First-principles data

At the r²SCAN+rVV10 level, amorphous HfScAlOx (Hf:Sc:Al = 58:23:19) (remark: a learned potential made the glass) shows a Cahill minimum lattice thermal conductivity at 300 K of 1.0 W/m-K, a high-temperature amorphous limit of thermal conductivity (Cahill–Pohl) of 1.1 W/m-K, a P-wave velocity VP of 5.27 km/s and a transverse speed of sound of 2.79 km/s. According to r²SCAN+rVV10, amorphous silicon lanthanum oxide (La/(Si+La) = 0.07) (remark: a learned potential made the glass; the cells have voids) has a Cahill minimum lattice thermal conductivity at 300 K of 0.97 W/m-K, a high-temperature amorphous limit of thermal conductivity (Cahill–Pohl) of 1.1 W/m-K, a P-wave velocity VP of 5.51 km/s and a transverse speed of sound of 3.28 km/s. At the r²SCAN+rVV10 level, amorphous TaHfSrZrOx (Ta:Hf:Sr:Zr = 42:30:15:13) (remark: a learned potential made the glass) shows a Cahill minimum lattice thermal conductivity at 300 K of 0.81 W/m-K, a high-temperature amorphous limit of thermal conductivity (Cahill–Pohl) of 0.88 W/m-K, a P-wave velocity VP of 4.32 km/s and a transverse speed of sound of 2.34 km/s. At the r²SCAN+rVV10 level, amorphous InAlSiSnOx (In:Al:Si:Sn = 38:23:20:19) (remark: a learned potential made the glass) shows a Cahill minimum lattice thermal conductivity at 300 K of 1.0 W/m-K, a high-temperature amorphous limit of thermal conductivity (Cahill–Pohl) of 1.1 W/m-K, a P-wave velocity VP of 5.47 km/s and a transverse speed of sound of 2.78 km/s. At the r²SCAN+rVV10 level, amorphous LaHfOx (La:Hf = 58:42) (remark: a learned potential made the glass) shows a Cahill minimum lattice thermal conductivity at 300 K of 0.74 W/m-K, a high-temperature amorphous limit of thermal conductivity (Cahill–Pohl) of 0.80 W/m-K, a P-wave velocity VP of 4.40 km/s and a transverse speed of sound of 2.21 km/s. According to r²SCAN+rVV10, amorphous (Ga0.66In0.34)2O3 (remark: a learned potential made the glass) has a Cahill minimum lattice thermal conductivity at 300 K of 1.0 W/m-K, a high-temperature amorphous limit of thermal conductivity (Cahill–Pohl) of 1.1 W/m-K, a P-wave velocity VP of 5.42 km/s and a transverse speed of sound of 2.79 km/s. At the r²SCAN+rVV10 level, amorphous HfScLaOx (Hf:Sc:La = 54:25:21) (remark: a learned potential made the glass) shows a Cahill minimum lattice thermal conductivity at 300 K of 0.89 W/m-K, a high-temperature amorphous limit of thermal conductivity (Cahill–Pohl) of 0.99 W/m-K, a P-wave velocity VP of 4.90 km/s and a transverse speed of sound of 2.49 km/s. At the r²SCAN+rVV10 level, amorphous AlSiCaOx (Al:Si:Ca = 58:28:14) (remark: a learned potential made the glass) shows a Cahill minimum lattice thermal conductivity at 300 K of 1.2 W/m-K, a high-temperature amorphous limit of thermal conductivity (Cahill–Pohl) of 1.5 W/m-K, a P-wave velocity VP of 6.69 km/s and a transverse speed of sound of 3.71 km/s.